Computed values

## Mg-Ti compound Mg7Ti (P-6m2)
SCAN results
net moment: 0.3 μB per atom

## Fe-Co-Pd compound Fe2CoPd (Pmmm)
DFT (PBEsol) results
net moment: 1.8 μB per atom

## NiPSb (P2_13)
DFT (PBE) results
net moment: 0.0 μB per atom

## Ag7VO6 (silver vanadium oxide) (R3)
PBE+U results
net moment: 0.0 μB per atom

## Co-Cu compound CoCu (P-6m2), [11-20] axis strained uniaxially by +1%
r2SCAN meta-GGA results
net moment: 0.9 μB per atom

## Mn-Al compound MnAl (Pm-3m), under +4.5% shear between [110] and [001]
r2SCAN meta-GGA results
net moment: 1.6 μB per atom

## Li5O9P2V (I4/mcm), (100) plane strained biaxially by -0.5%
DFT (PBE) results
net moment: 0.1 μB per atom

## Bi2FeAlO6 (bismuth iron aluminum oxide) (P4/mmm)
r2SCAN meta-GGA results
net moment: 0.5 μB per atom

## Hf2CoNi3Si4 (C222), -3% uniaxial strain along [100], other dimensions held
DFT (PBEsol) results
net moment: 0.0 μB per atom

## Eu-Fe-Al compound EuFe3Al2 (P6/mmm)
PBE+U results
net moment: 0.2 μB per atom

## InCr3O6 (indium chromium oxide) (R3)
r2SCAN meta-GGA results
net moment: 0.9 μB per atom

## Cr2MoO12Pb4W (I4/mmm)
HSEsol results
remark: not the ground state; doubtful
net moment: 0.3 μB per atom

## Ba2MgIrO6 (Fm-3m)
DFT (PBEsol) results
net moment: 0.2 μB per atom

## MnAs (manganese arsenide) (P6_3/mmc)
vdW-DF2 results
net moment: 1.7 μB per atom
measured: saturation moment per atom 1.7 μB (NiAs type, 0 K)

## BiMn2ScO6 (bismuth manganese scandium oxide) (R3), (0001) plane strained biaxially by -2.4%, remaining dimensions unchanged
HSE06 hybrid DFT results
net moment: 0.8 μB per atom

## Gd2Rh5B4 (gadolinium rhodium boride) (Fmmm)
PBE+U results
net moment: 1.3 μB per atom

## MgMn2F8 (magnesium manganese fluoride) (I422)
PBE+U results
net moment: 0.0 μB per atom

## L10 FePd (P4/mmm), spins ferromagnetic
DFT (PBEsol) results
net moment: 1.6 μB per atom
measured: FePd (disordered fcc, Fm-3m): saturation moment per atom 1.5 μB (298 K, atomically disordered)

## ReAg2Cl6 (R-3)
optB86b-vdW results
remark: not the ground state
net moment: 0.3 μB per atom

## Co-Ru compound CoRu (R-3m), lattice parameters set to CoFe values
SCAN results
net moment: 0.6 μB per atom

## Ti3VO8 (titanium vanadium oxide) (P-4m2), [001] axis strained uniaxially by +1.5%
DFT-LDA results
net moment: 0.1 μB per atom

## Li2NiF4 (Imma)
r2SCAN meta-GGA results
net moment: 0.3 μB per atom

## B2Fe4PRu (I4/mcm)
DFT (PBE) results
net moment: 0.9 μB per atom

## Mn5Pd5B2 (manganese palladium boride) (I-4)
DFT (PBE) results
net moment: 0.0 μB per atom